Compound  Space group  System  Method  Remark  Result
MnPt2Ag  P4/mmm  neutral Ag-on-Mn antisite defect, supercell size: 32 atoms  r²SCAN  -  density of states within about 0.4 eV of the Fermi energy 0.459 states/eV per atom; spin polarization ratio near the Fermi energy -2.08 %; net magnetic moment of the simulation cell (spin only) 4.529 Bohr magnetons; largest single-site spin moment (m_max) 4.111 Bohr magnetons
LaIrAl6  P4/mmm  neutral Ir-on-La antisite defect, supercell size: 32 atoms  r²SCAN+SOC  -  density of states within about 0.4 eV of the Fermi energy 0.415 states/eV per atom
Ru3GeSi2  P4/mmm  neutral Ru-on-Si antisite defect, supercell size: 24 atoms  GGA-PBEsol  -  density of states within about 0.4 eV of the Fermi energy 0.340 states/eV per atom
Mn2CoGa  F-43m  Ga-site Cr, substituted fraction x = 1/8  r²SCAN  doubtful: the run may have ended in a false, metastable or unconverged electronic or spin state  density of states within about 0.4 eV of the Fermi energy 0.567 states/eV per atom; spin polarization ratio near the Fermi energy -20.98 %; net magnetic moment of the simulation cell (spin only) 61.28 Bohr magnetons; largest single-site spin moment (m_max) 3.663 Bohr magnetons
ZrAuGa2  P4/mmm  Ga-site Li, substituted fraction x = 1/16  r²SCAN+SOC  -  density of states within about 0.4 eV of the Fermi energy 0.386 states/eV per atom
VNiP  P-62m  O substituting for P (3-fold site), 1 in 9  HSE06  -  density of states within about 0.4 eV of the Fermi energy 0.496 states/eV per atom
Ti2Si3  Fmmm  Si-site Sb (site 1 of 2), substituted fraction x = 1/18  r²SCAN  -  density of states within about 0.4 eV of the Fermi energy 0.372 states/eV per atom
Ti3S5Te  P3m1  P substituting for Te, 1 in 4  HISS  -  density of states within about 0.4 eV of the Fermi energy 0.144 states/eV per atom